First-principles data

crystal  space group  case  functional  elastic constant C44 [GPa]  Hill-averaged Poisson ratio  polycrystalline P-wave velocity [km s⁻¹]  polycrystalline shear wave velocity [km s⁻¹]  θD^el [K]
Ag1 Al1 Ni2 Te4  I-42m, tetragonal  on the lattice of AgZn2AlTe4  MACE-MPA-0 (machine-learned potential)  22.42  0.247  3.233  1.874  197.7
Cu1 Sb3 Ti2  P-4m2, tetragonal  on the lattice of CuTa2Sb3  PET-OMAD-S (machine-learned potential)  45.88  0.310  4.449  2.333  290.0
Ba5As2OTe  P4/mmm  -  MACE-MPA-0 (machine-learned potential)  13.50  0.271  3.518  1.973  196.4
Mg1 Ni8  I4/mmm, tetragonal  on the lattice of Ni8Al  MACE-MPA-0 (machine-learned potential)  124.0  0.313  6.017  3.140  469.2
SrAuAs  P63/mmc  -  DFT-PBEsol  29.32  0.258  3.714  2.122  242.9
Sc3NiGa2Al3  P-62m  -  SevenNet-l3i5 (machine-learned potential)  47.35  0.334  5.621  2.807  362.5
Ag1 Ga2 Pt2 Sc1  P-3m1, trigonal  -  PET-MAD-S 1.6 (machine-learned potential)  40.69  0.346  4.099  1.990  262.4
FeCo3Au3  R3m  -  MACE-MPA-0 (machine-learned potential)  56.03  0.352  4.046  1.932  264.6